1. MgMnBi2S4Br2 [C2/m, No. 12], (010)-oriented surface, 7.8 Å film: HSE06 (remark: not the ground state) theoretical bandgap 2.6 eV